First-principles data

DFT (r2SCAN) run on cesium gallium oxide CsGaO2 (Ima2, orthorhombic) finished: formation energy = -2.0 eV per atom